With r²SCAN on r²SCAN+rVV10 geometries, we obtain for a surface As atom (bonded to Ga, and to N of the adsorbate; 0.1 Å above the adsorbate-free surface's top heavy atom) beside reacted NF3 (split into FN (on As and Ga) and 2 × F (on Ga)) on clean GaAs(110) slab (adsorbate coverage of 0.74 per nm²) (remark: other products may be lower) a ground-state QTAIM charge of As of 0.40 e.